{"compound": "Si(100)-(2×1), with one Br on each dimer atom", "system": "one impact of a neutral 5 eV F atom, incident along the normal, on a line that passes 0.93 Å from Br 2.1 Å above the top and 0.70 Å from Si at the top, slab at 0 K, at the moment of the greatest force on the projectile", "method": "r2SCAN+rVV10 on r2SCAN geometries", "remark": "not checked against measurements; one trajectory, not a mean", "P.E. w.r.t. the resting slab and a non-interacting projectile [eV]": 2.32}